DFT results

Task: estimate the BEEF-vdW result for YVOSe2 in C2/m (no spin).
Answer: calculated VBM–CBM gap 0.00 eV

Task: estimate the DFT (PBEsol) result for Ti₄IrNi₃ in #166 (+1.6% biaxial strain in the (0001) plane).
Answer: mean density of states in a window of roughly ±0.2 eV centred on EF 1.268 states/eV per atom, strain energy 5.643 meV atom⁻¹ and direction-averaged in-plane stress σip (positive for tension) 4.132 GPa